DFT results

PBEsol ΔSCF on r²SCAN+rVV10 geometries gives a C atom (in C9H15Pt; bonded to H, 2 C and Pt; one of 3 alike) of the adsorbed product of the step Pt(MeCp)Me3 → C9H15Pt* + H* (Pt(MeCp)Me3 dissociates at a C-H bond of the ring's methyl) on (2×2)-O_fcc/Ir(111) at θ_O = 0.25 (adsorbed at an areal density of 0.98/nm²) (remark: not checked against measurements; the product may have lower forms) a core-level C 1s binding-energy shift (relative to C bonded to H, 2 C and Pt in gaseous Pt(MeCp)Me3, C-C 1.43 Å, C-Pt 2.33 Å, after adding the adsorbate-free surface's work function) of 0.25 eV.